Calculated properties

According to rVV10, a sheet of ordered MoS₁.₂₅Se₀.₅Te₀.₂₅ (space group Pm, monoclinic) (3-layer stack) (remark: doubtful) has an electron affinity χ of 4.0 eV.

According to r²SCAN+D3(BJ), a sheet of InRhF6 (space group C2/m) (3 layers) has an electron affinity χ of 5.6 eV.

According to mBEEF, the (112̄0) surface of ordered Cs₀.₅Rb₀.₅CdP (space group P3̄m1, trigonal) (6.6 Å thick) has an electron affinity χ of 2.8 eV.

At the HSE level, the (112̄0) surface of ordered In₀.₂₅Al₀.₇₅P₀.₂₅As₀.₇₅ (space group P3m1, trigonal) (4.0 Å thick) shows an electron affinity χ of 3.5 eV.

According to rVV10, the (110) surface of Al₂CO (space group I4̄2d, tetragonal) (4.7 Å thick) has an electron affinity χ of 4.6 eV.

According to DFT-LDA, the (100) surface of Al3PAs2 (space group Cmc21) (11.9 Å film) has an electron affinity χ of 3.9 eV.

According to r²SCAN+D3(BJ), the (010) surface of Sr₂Zn₃O₅ (space group Immm, orthorhombic) (6.3 Å thick) has an electron affinity χ of 2.8 eV.

At the DFT-LDA level, a neutral vacancy on the Sn sublattice (site 1 of 4) in a sheet of ordered Mg₀.₅Zn₀.₅Sn₂O₃ (calculated in a cell of 36 atoms) (remark: doubtful) shows an electron affinity χ of 4.4 eV.

According to optPBE-vdW, a sheet of TiS2 (space group P63mc) (3 layers) (remark: doubtful: the smearing may have much effect on the result) has an electron affinity χ of 6.0 eV.

According to r²SCAN, the (101̄1) surface of CaZn₂P₂ (space group P3̄m1, trigonal) (6.1 Å thick) has an electron affinity χ of 3.8 eV.

At the HISS+SOC level, the (010) surface of ordered Ga₀.₈Al₀.₂P₀.₈Sb₀.₂ (space group Cm, monoclinic) (5.9 Å thick) shows an electron affinity χ of 4.8 eV.

At the EV93 level, the (100) surface of MgZn₅O₆ (space group C2/m, monoclinic) (12.8 Å thick) shows an electron affinity χ of 3.2 eV.

At the GGA-PBEsol level, the (100) surface of orthorhombic perovskite NaCoF₃ (5.6 Å thick) (remark: not the ground state) shows an electron affinity χ of 4.4 eV.

According to r²SCAN+rVV10, the (010) surface of SrCuCo₂F₈ (space group Cmmm, orthorhombic) (10.8 Å thick) has an electron affinity χ of 5.6 eV.

According to HSE, the (100) surface of Fr4RbBr5 (space group Immm) (5.1 Å film) has an electron affinity χ of 1.4 eV.

At the DFT-LDA level, the (010) surface of Cd₂HgSeTe₂ (space group Cm, monoclinic) (6.8 Å thick) shows an electron affinity χ of 4.2 eV.